Computed values

ordered Hg0.125Zn0.875Te in Pm, No. 6, -1.5% isotropic strain within the (010) plane by DFT-PBEsol -> electron effective mass 0.07 electron masses